DFT results

Calculations on BiCuVO6 (P-1) with r²SCAN+rVV10 yield a formation energy of -1.44 eV per atom. Calculations on BaSrCu2S3 (P212121) with DFT (r2SCAN) yield a formation energy of -1.47 eV per atom. Calculations on Ga4CoV5 (#83) with DFT (r2SCAN) yield a formation energy of -0.22 eV per atom. Calculations on InV2Ta (#65) with DFT (r2SCAN) yield a formation energy of -0.11 eV per atom.